Calculated properties

With r²SCAN+rVV10, we obtain for Rb2TaF6 (I4/mmm, no. 139) a density of 4.90 g cm⁻³, a decomposition energy ΔEd (compound minus competing phases) of 134 meV per atom and a cohesion energy of 4.94 eV per atom. Calculations on Nb3Te (Pm-3n) with r2SCAN meta-GGA yield a shear modulus G of 92 GPa and an elastic modulus of 235 GPa.